Zr₃HfC [Pm3̄m] | DFT-PBEsol | Poisson's ratio (Hill average): 0.301 | longitudinal speed of sound in a polycrystal: 5.247 km/s | transverse speed of sound in a polycrystal: 2.799 km/s | elastic Debye temperature: 348.8 K
Cu₄ScMg [F4̄3m] | HISS | Poisson's ratio (Hill average): 0.262 | longitudinal speed of sound in a polycrystal: 5.299 km/s | transverse speed of sound in a polycrystal: 3.008 km/s | elastic Debye temperature: 405.3 K